HCOOH on p(2×2)-O/Ir(111), 0.25 ML O in fcc hollows, molecular adsorbate, areal density 0.98 nm⁻²; r2SCAN+rVV10; shortest interfacial O-Ir bond, adsorbate O to substrate Ir 2.14 Å; shortest H···acceptor distance in an O-H···O hydrogen bond from the adsorbate 1.54 Å; largest change in d(C–O) from the free to the adsorbed molecule -0.054 Å; largest change in d(O–H) from the free to the adsorbed molecule 0.043 Å; largest change in d(C–H) from the free to the adsorbed molecule -0.004 Å